Ge substituted at the Ta position in non-crystalline Ni<sub>50</sub>Ta<sub>50</sub>, site average by PBEsol on r2SCAN geometries (remark: not checked against measurements; a learned potential made the glass; only 2 sites gave a value; sites were chosen for an easy hop of the host's atom) => binding energy to a neighbouring Ta vacancy (positive if they attract) 0.00 eV, barrier to hop into a neighbouring Ta vacancy 0.36 eV
amorphous mixed oxide of indium, gallium and zinc in the atomic proportions 1:1:4, O atom (bonded to 2 In, 1 Ga and 1 Zn; 3.54 Å from the defect) at an O vacancy with one H 4.2 Å away (charge -1; as H on metal; the missing O was bonded to 1 In and 3 Zn; the metals nearest to the vacant site are Ga at 1.5 Å, In at 1.8 Å, Zn at 2.5 Å, Zn at 2.6 Å and Zn at 3.3 Å) by r²SCAN (remark: such values missed their lab check; a learned potential made the glass; metals trap two of the electrons, and in HSE06 such forms are almost never as stable as charge +1) => quadrupole coupling C_Q of ¹⁷O 2.70 MHz, field-gradient asymmetry η 0.71
aqueous conversion of [Fe(C2H3N3)2(H2O)4]²⁺ (octahedral, quintet, ligand bound by 2 ring N, protonated at ring N ×2) to [Fe(C2H3N3)2(H2O)3]²⁺ (trigonal bipyramidal, quintet, ligand bound by 2 ring N, protonated at ring N ×2), balanced by liquid water; ligand, in any protonation state: 1,2,4-triazole by ωB97M-V/SMD//B3LYP-D4 with no outer waters (remark: not checked against measurements) => standard Gibbs energy change at 25 °C 4.6 kJ/mol
polar Pca2_1 Hf<sub>0.5</sub>Zr<sub>0.5</sub>O<sub>2</sub>(001) slab between the Ti faces of two TiN(111) electrodes shorted together, 8 cation planes thick, ordered alloy, rock-salt TiN strained to fit the film, abrupt single-domain model, polarization counted from cubic fluorite, with Y in place of all the outermost cations and 1/2 O removed for each outermost cation at its top interface, polarized toward the top interface by PBEsol with a finer k-mesh on r2SCAN+rVV10 geometries (remark: the same calculation in HSE06 missed its lab check) => electron barrier (interface that the polarization points away from) 0.67 eV, electron barrier (interface that the polarization points toward) 0.44 eV, hole barrier (interface that the polarization points away from) 3.35 eV, hole barrier (interface that the polarization points toward) 3.58 eV
amorphous mixed oxide of indium, gallium and zinc in the atomic proportions 10:1:1, In atom (bonded to 5 O at 2.09 to 2.17 Å), quenched sample no. 6, free of defects by r2SCAN with semicore states (remark: such values missed their lab check, which had only other elements; a learned potential made the glass) => quadrupole coupling C_Q of ¹¹⁵In -174 MHz
hexagonal La<sub>2</sub>O<sub>3</sub> [P-3m1], silicon substituting for lanthanum complexed with strontium substituting for lanthanum (SiLa–SrLa), charge 0, C1 but nearly Cs symmetry, local vibrational mode: the 3rd highest of 4, mainly a stretch of O-Si by HSE06 at r2SCAN's lattice (remark: its lab check passed, but had no case like this) => harmonic wavenumber 819 cm-1
Ga<sub>3</sub>AlP<sub>4</sub> [P-43m], lead substituting for gallium (PbGa), ordered phase of the alloy by r2SCAN with HSE06 band edges (remark: such peaks were too low in GaN; this method missed its lab check on levels) => emission peak if radiative (hole capture at charge 0) 1.40 eV
clean Ru(0001) surface, band of the umbrella of CH3 bonded to Pt (the higher in wavenumber of 2 such; one mode per cell) at the reacting site after the step Pt(MeCp)Me3 → C9H15Pt* + H* (Pt(MeCp)Me3 dissociates at a C-H bond of the ring's methyl), 1.0 nm² surface cell by GGA-PBEsol (remark: such values missed their lab check in r2SCAN+rVV10; the product may have lower forms) => harmonic wavenumber 1226 cm-1
NbB<sub>2</sub> [P6/mmm], interstitial fluorine (F<sub>i</sub>) diffusion, along [001], the slowest diffusion direction by PBEsol + harmonic transition-state theory on rescaled r2SCAN geometries and vibrations (remark: not checked against measurements; the real crystal is probably full of vacancies, unlike this ideal one; most of the impurity would be trapped at vacancies, so a measured diffusivity would be lower) => log10 of the diffusivity in m²/s (100 °C) -20.6, log10 of the diffusivity in m²/s (400 °C) -13.9, log10 of the diffusivity in m²/s (800 °C) -10.9, activation energy of diffusion (Arrhenius slope at 400 °C) 1.11 eV, log10 of the diffusion prefactor D0 in m²/s (400 °C) -5.7
bare (100)-oriented germanium surface with asymmetric dimers in a primitive (2×2) pattern, surface Ge atom (bonded to 3 Ge, and to S of the adsorbate; 0.5 Å below the adsorbate-free surface's top heavy atom) beside the adsorbed product of the step H2S → SH* + H* (H2S dissociates at a bond to H), coverage = 0.78/nm2 by PBEsol ΔSCF on r2SCAN+rVV10 geometries (remark: its lab check passed, but had no case like this; a 3p hole stands in for the 3d one; the product may have lower forms) => core-level Ge 3d5/2 binding energy (from the vacuum level of the adsorbate-free surface, calibrated to one measured line) 34.02 eV, core-level Ge 3d5/2 binding-energy shift (relative to the substrate's own line) 0.20 eV
free-standing monolayer 1H-MoS<sub>2</sub> with one Nb_Mo substitutional defect and one adsorbed Cs atom by rev-vdW-DF2 on r2SCAN+rVV10 geometries (remark: not checked against measurements) => barrier to pass through the sheet from where it lands 14.90 eV
SiO<sub>2</sub> (amorphous, low density), reaction Si-O + NH3 → Si-NH2 + H-O of one molecule with one Si-O bond, a single typical 1.63 Å bond between the attacked Si (bound to 4 O) and the leaving O (bound to 2 Si, bond angle 127°) by transition-state theory on r2SCAN+rVV10 (remark: not checked against measurements; the glass is a bond-switching model; other bonds change too; includes the molecule's move from another atom, where it may react more easily; no tunnelling or back reaction) => log10 of the prefactor in s⁻¹ (including the zero-point term, 25 °C) 14.6, log10 of the rate constant in s⁻¹ (once the molecule is beside the bond, 400 °C) -4.9, log10 of the prefactor in s⁻¹ (including the zero-point term, 400 °C) 13.5, log10 of the rate constant in s⁻¹ (once the molecule is beside the bond, 900 °C) 2.6, log10 of the prefactor in s⁻¹ (including the zero-point term, 900 °C) 13.2
surface reaction C<sub>2</sub>H<sub>5</sub>* + O* ⟶ CH<sub>3</sub>CH* + OH* on the Rh(100) slab by rev-vdW-DF2 (remark: this method missed its lab check) => activation barrier from the separately adsorbed reactants 0.83 eV
aqueous conversion of [Mn(C2H4NO2)2(H2O)2] (distorted octahedral, sextet, ligand bound by 2 amine N and 2 carboxyl O) to [Mn(C2H4NO2)2(H2O)3] (octahedral, sextet, ligand bound by 1 amine N and 2 carboxyl O), balanced by liquid water; ligand, in any protonation state: glycinate by PBE0-D3(BJ)/SMD//B3LYP-D4 with no outer waters (remark: not checked against measurements) => standard Gibbs energy change at 25 °C 17.9 kJ/mol
4H-SiC, magnesium substituting for silicon complexed with a fluorine interstitial defect (Mg<sub>Si</sub>–F<sub>i</sub>), 4H polytype, charge -1, C1 but nearly Cs symmetry, local vibrational mode: the 2nd highest of 6 found about its light atoms, mostly of atoms other than the defect's F and Mg by r²SCAN (remark: the structure changed as it relaxed; further local modes may be missing; may lie within the host's longitudinal optical band) => isotope shift of the harmonic wavenumber (¹³C in place of ¹²C at a C 2.08 Å from the defect's Mg) -18.8 cm-1
decomposition of AlH(CH<sub>3</sub>)<sub>2</sub>* to Al(CH<sub>3</sub>)<sub>2</sub>* + H* over aluminum-terminated Al<sub>3</sub>Ti(110) with preadsorbed fluorine (15.0 atoms/nm²), supercell area of 1.4 nm² by optB88-vdW//rev-vdW-DF2 (remark: the same calculation in rev-vdW-DF2 missed its lab check on clean surfaces' barriers; the surface itself rearranges; the layer has a lower arrangement that the search missed; the saddle has no imaginary mode on a rigid slab; may include a further rebuilding of the surface) => reverse activation barrier from the separately adsorbed products 1.43 eV
a regular Ge-Ge bond with added O near the interface of GeO2 on Ge(001), 1.1 Å into the Ge from interface 1 by HISS (remark: one site in one model; not checked against measurements) => binding energy (positive if bound) relative to a free O atom (charge 0 before and after) 5.09 eV, binding energy (positive if bound) relative to a free O atom (Fermi level at the VBM of Ge) 5.09 eV, binding energy (positive if bound) relative to a free O atom (Fermi level at mid-gap of Ge) 5.09 eV, binding energy (positive if bound) relative to a free O atom (Fermi level at the CBM of Ge) 5.09 eV
monolayer HfOF<sub>2</sub> (NbOI<sub>2</sub> type), energy-minimized from a polar starting model by DFT-LDA (remark: the same calculation in r2SCAN+rVV10 missed its lab check; it has no polar well) => polar displacement of the metals along the metal-oxygen chain axis 0.000 Å
monoclinic Ga<sub>2</sub>O<sub>3</sub>, palladium substituting for gallium (PdGa), octahedral Ga site, +1 charge state, free-carrier scattering neglected, defect concentration 1×10²⁰ cm⁻³ by r2SCAN + T-matrix and Boltzmann transport (remark: this method missed its lab check on dopants that give free carriers; the defect's scattering is probably a little low; the longest shear waves are probably too slow) => mean phonon-defect scattering rate from the force-constant change alone (1 THz) 0.11 ns⁻¹
ZrSiO4 [I41/amd], P on Si's site next to Y on Zr's site, in its lowest form at each charge by DD-r2SCAN (remark: not checked against measurements) => lowest principal value of the elastic dipole (positive if it expands the crystal) (charge 0) 5.2 eV, middle principal value of the elastic dipole (positive if it expands the crystal) (charge 0) 10.2 eV, highest principal value of the elastic dipole (positive if it expands the crystal) (charge 0) 10.2 eV
subsurface interstitial Cl in the TiN(100) slab, Cl areal density 1.4 nm⁻², energetically preferred site between 2.15 and 4.3 Å deep by rev-vdW-DF2 (remark: this method missed its lab check on pure metals) => absorption energy (Cl taken from gaseous HCl minus ½ H2, negative if exothermic) 10.30 eV, energy relative to Cl on the surface 11.87 eV
gaseous SnF(OH)3, name: fluorotrihydroxotin by binary-encounter-Bethe (BEB) theory on G0W0 levels//ωB97X-D3(BJ) (remark: not checked against measurements) => total electron-impact ionization cross section at 200 eV 8.74 Å², total electron-impact ionization cross section at 500 eV 5.47 Å², total electron-impact ionization cross section at 1000 eV 3.41 Å²
amorphous mixed oxide of indium, gallium and zinc in the atomic proportions 1:3:6, H atom (of a hydroxyl; nearest O at 0.980 and 1.78 Å; its O has Zn at 2.01 Å (which has 4 O), In at 2.24 Å (4 O)) at interstitial H (charge -1; as a hydroxyl; nearest metals Zn at 2.5 Å, Zn at 2.6 Å, In at 2.7 Å, In at 2.8 Å and In at 3.1 Å) by r²SCAN (remark: such values missed their lab check, which had only other elements; a learned potential made the glass; metals trap two of the electrons, and in HSE06 such forms are almost never as stable as charge +1) => quadrupole coupling C_Q of ²H 0.242 MHz, field-gradient asymmetry η 0.04
(100) surface of silicon, initially bare with p(2×2) buckled dimers, after addition of 10.2 chlorine atoms per square nanometer, one impact of a neutral 35 eV Ar atom, normal incidence at 0 K, aimed 0.1 Å off the highest Si, the path missing an Cl 1.0 Å above the top by 1.85 Å and a top-level Si by 0.10 Å, when the force on the projectile is largest by PBEsol on r2SCAN geometries (remark: not checked against measurements; one trajectory, not a mean) => potential energy (relative to the slab at rest and the projectile far away) 19.58 eV